DFT results

crystal & symmetry & theory & unit-cell parameter a [Å] & length of lattice vector c [Å] & mass per unit volume [g/cm³] & mean nearest-neighbor separation [Å] & shortest bond length from Ge to its first coordination sphere [Å] & maximum first-shell bond length around germanium [Å] \\
\hline
Ge3Si5 & P3m1 & DFT (PBE) & 3.927 & 12.97 & 3.435 & 2.405 & 2.417 & 2.445 \\